Simulation summary

[optB88-vdW] Hf2NbCN2 (P3m1), neutral C interstitial, 24-atom cell: DOS within ~0.4 eV of EF = 0.288 states/eV per atom
[DFT (PBEsol)] Hf7ZrCN7 (P1), Cl substituting for N (site 4 of 7), 1 in 14: DOS within ~0.4 eV of EF = 0.251 states/eV per atom